Simulation summary

We ran HSE06 ΔSCF on r²SCAN+rVV10 geometries on a Si atom (in C7H20NSi, which has no bond to the surface; bonded to 3 C and N) of reacted SiMe3(NEt2) (turned into C7H20NSi (with H from the slab, with no bond to the surface)) on amorphous SiO2 with 4.1 OH groups/nm² (at a coverage of 0.69/nm²) (remark: its lab check passed, but had no case like this; one small patch, and a learned potential made the glass; the surface is metastable, as it has a lower form; other products may be lower) and found that its Si 2p3/2 core-electron binding energy (CEBE) from the adsorbate-free substrate's vacuum level on a scale anchored to one measured line is 106.87 eV and its Si 2p3/2 BE shift from the substrate signal is -2.05 eV.
We ran r²SCAN ΔSCF on r²SCAN+rVV10 geometries on a surface Si atom (bonded to 4 Si, and to Al of the adsorbate; 1.7 Å below the adsorbate-free surface's top heavy atom) beside intact adsorbed AlHMe2 on bare Si(100) p(2×2) surface with tilted dimers (at a coverage of 0.85/nm²) (remark: its lab check passed, but had no case like this; at best metastable, as a reacted form is lower) and found that its Si 2p3/2 core-electron binding energy (CEBE) from the adsorbate-free substrate's vacuum level on a scale anchored to one measured line is 104.64 eV, its Si 2p3/2 BE shift from the substrate signal is 0.40 eV, its initial-state term of ΔEB(Si 2p3/2) relative to the substrate line is 0.35 eV and its Si 2p3/2 XPS shift due to final-state effects, measured from the substrate's own peak is 0.05 eV.
When a Si atom (in C5H15N2Si; bonded to 2 N and C, and to N of the surface) of the adsorbed product of the step N-H* + SiMe2(NMe2)2 → N-SiMe(NMe2)2* + CH4 on β-Si3N4(0001) slab terminated by 6.0 NH2 and 6.0 NH per square nanometer of surface (at a coverage of 0.67/nm²) is calculated with r²SCAN ΔSCF on r²SCAN+rVV10 geometries (remark: its lab check passed, but had no case like this; the product may have lower forms), the Si 2p3/2 core-electron binding energy (CEBE) from the adsorbate-free substrate's vacuum level on a scale anchored to one measured line is 105.03 eV, the Si 2p3/2 BE shift from the substrate signal is 0.36 eV, the initial-state term of ΔEB(Si 2p3/2) relative to the substrate line is -0.04 eV and the Si 2p3/2 XPS shift due to final-state effects, measured from the substrate's own peak is 0.40 eV.
When a surface Si atom (bonded to 2 Si and 3 Ti, and to N of the adsorbate; 0.1 Å above the adsorbate-free surface's top heavy atom) beside intact adsorbed NH2 on bare (001) surface of C54-TiSi2 (at a coverage of 0.64/nm²) is calculated with RPBE ΔSCF on r²SCAN+rVV10 geometries (remark: its lab check passed, but had no case like this; the thin slab distorts; the surface is metastable, as it has a lower form), the BE(Si 2p3/2) relative to the Fermi edge with single-line experimental calibration is 99.80 eV and the Si 2p3/2 BE shift from the substrate signal is 0.73 eV.
When a Si atom (in C4H10NSi; bonded to N, and to 3 Ir of the surface) of reacted SiH3(NEt2) (split into C4H10NSi (on Ir) and 3 × H (on Ir)) on pristine Ir(111) (at a coverage of 0.98/nm²) is calculated with RPBE ΔSCF on r²SCAN+rVV10 geometries (remark: its lab check passed, but had no case like this; other products may be lower), the BE(Si 2p3/2) relative to the Fermi edge with single-line experimental calibration is 99.77 eV.
We ran r²SCAN ΔSCF on r²SCAN+rVV10 geometries on a Si atom (bonded to N and 3 C) of intact adsorbed SiMe3(NMe2) on bare Ge(100) p(2×2) surface with tilted dimers (at a coverage of 0.78/nm²) (remark: its lab check passed, but had no case like this) and found that its Si 2p3/2 core-electron binding energy (CEBE) from the adsorbate-free substrate's vacuum level on a scale anchored to one measured line is 106.29 eV.
We ran r²SCAN ΔSCF on r²SCAN+rVV10 geometries on a Si atom (in SiH3; bonded to 3 H, and to O of the surface) of reacted SiH4 (split into SiH3 (on O) and H (on Zr)) on bare monoclinic ZrO2(-111) (coverage 0.75 per nm²) (remark: its lab check passed, but had no case like this; other products may be lower) and found that its Si 2p3/2 core-electron binding energy (CEBE) from the adsorbate-free substrate's vacuum level on a scale anchored to one measured line is 105.71 eV.
We ran HSE06 ΔSCF on r²SCAN+rVV10 geometries on a Si atom (bonded to 3 H and Si) of intact adsorbed Si2H6 on hydroxylated monoclinic HfO2(-111), with 2.3 terminal OH and 2.3 bridging OH per nm² (coverage 0.76 per nm²) (remark: its lab check passed, but had no case like this) and found that its Si 2p3/2 core-electron binding energy (CEBE) from the adsorbate-free substrate's vacuum level on a scale anchored to one measured line is 104.78 eV.
When a Si atom (in C8H21N2Si; bonded to H and 2 N, and to Co of the surface) of reacted SiH2(NEt2)2 (split into C8H21N2Si (on Co and Si) and H (on Co)) on clean Si-Co-Si trilayer-terminated CoSi2(111) (at a coverage of 0.91/nm²) is calculated with RPBE ΔSCF on r²SCAN+rVV10 geometries (remark: its lab check passed, but had no case like this; other products may be lower), the BE(Si 2p3/2) relative to the Fermi edge with single-line experimental calibration is 100.90 eV and the Si 2p3/2 BE shift from the substrate signal is 1.41 eV.
When a Si atom (bonded to 3 H and N; one of 2 alike) of intact adsorbed trisilylamine on bare TiN(100) surface (at a coverage of 0.86/nm²) is calculated with r²SCAN ΔSCF on r²SCAN+rVV10 geometries (remark: its lab check passed, but had no case like this; at best metastable, as a reacted form is lower), the BE(Si 2p3/2) relative to the Fermi edge with single-line experimental calibration is 102.25 eV.
We ran PBEsol ΔSCF on r²SCAN+rVV10 geometries on a Si atom (bonded to 3 Ru of the surface) of intact adsorbed SiH3 on pristine Ru(0001) (at a coverage of 0.99/nm²) (remark: its lab check passed, but had no case like this; at best metastable, as a reacted form is lower) and found that its BE(Si 2p3/2) relative to the Fermi edge with single-line experimental calibration is 99.27 eV.
When a Si atom (bonded to 3 Cl and Si; one of 2 alike) of intact adsorbed Si2Cl6 on bare NiSi(010), in the setting Pnma, whose b is the shortest axis (coverage 0.89 per nm²) is calculated with PBEsol ΔSCF on r²SCAN+rVV10 geometries (remark: its lab check passed, but had no case like this; the thin slab distorts; the surface is metastable, as it has a lower form; at best metastable, as a reacted form is lower), the BE(Si 2p3/2) relative to the Fermi edge with single-line experimental calibration is 102.88 eV and the Si 2p3/2 BE shift from the substrate signal is 3.11 eV.